First-principles data

MgLaCoAl2 intermetallic in P4/mmm, Cu_Co, 1/8 substitution by r²SCAN → substitutional energy 0.86 eV
NiAs-type PdTe, Se_Te, 1/16 substitution by GGA-PBEsol → substitutional energy 0.27 eV
SnSi9 (tin silicide) in I-4, Ga_Sn, 1/4 substitution by WC (remark: doubtful: it includes the strain energy of another functional's geometry) → substitutional energy 0.12 eV
Cr2GaC MAX phase in P6_3/mmc, Zr_Ga, 1/8 substitution by vdW-DF3-opt1 → substitutional energy -0.17 eV
thortveitite (Sc2Si2O7) in C2/m, As substituting for Si, 1 in 8 by GGA-PBEsol → substitutional energy 6.77 eV
Cd7ZnSe5Te3 in Pm, Cl_Se (site 2 of 5), 1/10 substitution by LDA (remark: doubtful: it includes the strain energy of another functional's geometry) → substitutional energy 0.26 eV
TaMoCN in P-3m1, P substituting for C, 1 in 8 by BLYP (remark: doubtful: it includes the strain energy of another functional's geometry) → substitutional energy 0.60 eV
In5N2PAs2 in Cm, S_As, 1/6 substitution by AM05 (remark: doubtful: it includes the strain energy of another functional's geometry) → substitutional energy -0.62 eV
hexagonal La2O3 in P-3m1, Cd_La, 1/18 substitution by LDA (remark: doubtful: it includes the strain energy of another functional's geometry) → substitutional energy 8.09 eV
La2Ir2Ni intermetallic in C2/m, Co_Ir, 1/12 substitution by r2SCAN+rVV10 (remark: doubtful: it includes the strain energy of another functional's geometry) → substitutional energy 1.57 eV
HfZrAsP in P-6m2, Se_P, 1/8 substitution by r²SCAN → substitutional energy 0.77 eV
SrMn2Sb2 (strontium manganese antimonide) in P-3m1, Ge_Sb, 1/12 substitution by PET-OMat-S (machine-learned potential) → substitutional energy 0.43 eV
Zr5InPb3 in P63/mcm, Sc substituting for Zr (7-fold site), 1 in 20 by LDA (remark: doubtful: it includes the strain energy of another functional's geometry) → substitutional energy -0.22 eV
Cu3Au-type MnPt3, Pd_Pt, 1/24 substitution by HSE → substitutional energy 0.12 eV
PtPdSi (platinum palladium silicide) in Pm, Cu_Pt (site 1 of 3), 1/12 substitution by PET-OMat-S (machine-learned potential) → substitutional energy 0.94 eV
Ca2LaFeO6 (calcium lanthanum iron oxide) in R-3, Mn_Fe, 1/4 substitution by GGA-PBEsol (remark: not the ground state) → substitutional energy -0.80 eV